Computed values

- monolayer of MoS₂ with S replaced by F at 1.4 per nm², recoil ejection of Mo from the surface, θ = 0° kick along the outward normal to Mo, anchored by 5 Mo-S and 1 Mo-F bonds, 1.58 Å below the highest atom, 1.40 nm² cell, 0 K: r2SCAN mean length of its Mo–S bonds with the surface prior to the kick 2.40 Å, bond length d_Mo–F to the substrate before the impulse 2.16 Å, Bader charge on the kicked Mo atom before the kick 1.21 e, average QTAIM charge of the F atoms directly bonded to it before the impulse -0.69 e, average QTAIM charge of the S atoms directly bonded to it before the impulse -0.56 e